First-principles data

Compound  Case  Method  Remark  Substitutional P energy relative to the most stable P site there [eV]  ΔE(P_Cu–V_Cu) vs. the lowest-energy P configuration there [eV]  Energy penalty for P as an interstitial or interstitialcy relative to its most stable state there [eV]
P hopping along the Cu/TiN coincidence interface (Cu(111) ∥ TiN(111), N-terminated)  near-coincidence 4:3 cell, rotated through 30°, TiN layer under -2.4% and -2.4% in-plane strain  GGA-PBEsol  the same calculation in r2SCAN missed its lab check; an idealized interface  0.00  0.30  2.24